Computed values

hybrid DFT (HSE06) run on beta-silicon nitride, interstitial Fe atom, charge-state-specific ground-state geometry (remark: the supercell may bias an open shell's anisotropy; not checked against measurements) finished: (+1/0) charge transition level above the VBM at -1.5% hydrostatic volume change = 4.688 eV, (+1/0) charge transition level above the VBM at +1.5% hydrostatic volume change = 4.708 eV, thermodynamic transition level ε(+1/0) relative to the valence band maximum under -2% biaxial strain in the (001) plane = 4.534 eV, thermodynamic transition level ε(+1/0) relative to the valence band maximum under +2% biaxial strain in the (001) plane = 4.810 eV, defect level E(+1/0) − Ev in the most stable orientation, uniaxially stressed along [100] to -1% strain = 4.670 eV, defect level E(+1/0) − Ev in the most stable orientation, uniaxially stressed along [100] to +1% strain = 4.712 eV
hybrid DFT (HSE06) run on alpha-quartz SiO2 (space group P3221), Al on Si's site next to N on O's site, in its lowest form at each charge (remark: the supercell may bias an open shell's anisotropy; depends on the cell's size; its two charges lie on unlike sites or axes; not checked against measurements) finished: (+1/0) charge transition level above the VBM at -1.5% hydrostatic volume change = 1.445 eV, (+1/0) charge transition level above the VBM at +1.5% hydrostatic volume change = 1.279 eV, thermodynamic transition level ε(+1/0) relative to the valence band maximum under -2% biaxial strain in the (001) plane = 1.435 eV, thermodynamic transition level ε(+1/0) relative to the valence band maximum under +2% biaxial strain in the (001) plane = 1.255 eV, defect level E(+1/0) − Ev in the most stable orientation, uniaxially stressed along [100] to -1% strain = 1.443 eV, defect level E(+1/0) − Ev in the most stable orientation, uniaxially stressed along [100] to +1% strain = 1.400 eV
hybrid DFT (HSE06) run on zinc telluride, vacancy–H defect pair (V_Zn–H_i), charge-state-specific ground-state geometry (remark: not checked against measurements) finished: (0/-1) charge transition level above the VBM at -1.5% hydrostatic volume change = 0.144 eV, (0/-1) charge transition level above the VBM at +1.5% hydrostatic volume change = 0.170 eV, charge transition level ε(0/-1) relative to the VBM at -2% biaxial strain in the (001) plane, most favorable defect orientation = 0.157 eV, charge transition level ε(0/-1) relative to the VBM at +2% biaxial strain in the (001) plane, most favorable defect orientation = 0.119 eV, defect level E(0/-1) − Ev in the most stable orientation, uniaxially stressed along [110] to -1% strain = 0.134 eV, defect level E(0/-1) − Ev in the most stable orientation, uniaxially stressed along [110] to +1% strain = 0.150 eV
hybrid DFT (HSE06) run on HZO (space group Pc, no. 7), C–Ti defect pair (C_O–Ti_Hf), ordered alloy, ground-state structure in each charge state (remark: its two charges lie on unlike sites or axes; not checked against measurements) finished: (+2/-2) charge transition level above the VBM at -1.5% hydrostatic volume change = 3.343 eV, (+2/-2) charge transition level above the VBM at +1.5% hydrostatic volume change = 3.301 eV, thermodynamic transition level ε(+2/-2) relative to the valence band maximum under -2% biaxial strain in the (001) plane = 3.337 eV, thermodynamic transition level ε(+2/-2) relative to the valence band maximum under +2% biaxial strain in the (001) plane = 3.297 eV, (+2/-2) charge transition level above the VBM at -1% strain under uniaxial stress along [100] = 3.317 eV, (+2/-2) charge transition level above the VBM at +1% strain under uniaxial stress along [100] = 3.321 eV
hybrid DFT (HSE06) run on monoclinic zirconia, N–Sr defect pair (N_O–Sr_Zr), charge-state-specific ground-state geometry (remark: the supercell may bias an open shell's anisotropy; not checked against measurements) finished: (+3/+2) charge transition level above the VBM at -1.5% hydrostatic volume change = 1.288 eV, (+3/+2) charge transition level above the VBM at +1.5% hydrostatic volume change = 1.231 eV, thermodynamic transition level ε(+3/+2) relative to the valence band maximum under -2% biaxial strain in the (001) plane = 1.182 eV, thermodynamic transition level ε(+3/+2) relative to the valence band maximum under +2% biaxial strain in the (001) plane = 1.386 eV, (+3/+2) charge transition level above the VBM at -1% strain under uniaxial stress along [100] = 1.277 eV, (+3/+2) charge transition level above the VBM at +1% strain under uniaxial stress along [100] = 1.242 eV
hybrid DFT (HSE06) run on HfSiO4 (space group I41/amd), Al on Si's site next to Si on Hf's site, in its lowest form at each charge (remark: the pair may not be bound; the supercell may bias an open shell's anisotropy; not checked against measurements) finished: (-2/-3) charge transition level above the VBM at -1.5% hydrostatic volume change = 6.062 eV, (-2/-3) charge transition level above the VBM at +1.5% hydrostatic volume change = 5.702 eV, thermodynamic transition level ε(-2/-3) relative to the valence band maximum under -2% biaxial strain in the (001) plane = 6.305 eV, thermodynamic transition level ε(-2/-3) relative to the valence band maximum under +2% biaxial strain in the (001) plane = 5.589 eV, defect level E(-2/-3) − Ev in the most stable orientation, uniaxially stressed along [100] to -1% strain = 5.998 eV, defect level E(-2/-3) − Ev in the most stable orientation, uniaxially stressed along [100] to +1% strain = 5.827 eV
hybrid DFT (HSE06) run on monoclinic gallium oxide, Hf–Li defect pair (Hf_Ga–Li_Ga), charge-state-specific ground-state geometry (remark: the supercell may bias an open shell's anisotropy; its two charges lie on unlike sites or axes; not checked against measurements) finished: (+1/0) charge transition level above the VBM at -1.5% hydrostatic volume change = 0.871 eV, (+1/0) charge transition level above the VBM at +1.5% hydrostatic volume change = 0.853 eV, thermodynamic transition level ε(+1/0) relative to the valence band maximum under -2% biaxial strain in the (001) plane = 0.816 eV, thermodynamic transition level ε(+1/0) relative to the valence band maximum under +2% biaxial strain in the (001) plane = 0.840 eV, (+1/0) charge transition level above the VBM at -1% strain under uniaxial stress along [100] = 0.852 eV, (+1/0) charge transition level above the VBM at +1% strain under uniaxial stress along [100] = 0.874 eV
hybrid DFT (HSE06) run on bixbyite In2O3 (space group Ia-3), Ga on In's site next to N on O's site, in its lowest form at each charge (remark: the supercell may bias an open shell's anisotropy; its two charges lie on unlike sites or axes; not checked against measurements) finished: (+1/0) charge transition level above the VBM at -1.5% hydrostatic volume change = 1.923 eV, (+1/0) charge transition level above the VBM at +1.5% hydrostatic volume change = 1.973 eV, charge transition level ε(+1/0) relative to the VBM at -2% biaxial strain in the (001) plane, most favorable defect orientation = 2.028 eV, charge transition level ε(+1/0) relative to the VBM at +2% biaxial strain in the (001) plane, most favorable defect orientation = 2.030 eV, defect level E(+1/0) − Ev in the most stable orientation, uniaxially stressed along [110] to -1% strain = 2.005 eV, defect level E(+1/0) − Ev in the most stable orientation, uniaxially stressed along [110] to +1% strain = 2.007 eV